First-principles data

1. rutile TiO2, point defect Cu_Ti, charge 0, spin 3/2, about C1 symmetry, nucleus: Ti with 6 O at 1.81 to 2.14 Å, 3.06 Å from the atom with the most spin: DD-PBE0 on HSE06 geometries (remark: hardly checked against measurements for such a metal; a lower, rearranged state exists) ⁴⁷Ti Fermi contact term a_iso 1.14 MHz, axial component of the ⁴⁷Ti hyperfine tensor, (A∥ − a_iso)/2 -0.12 MHz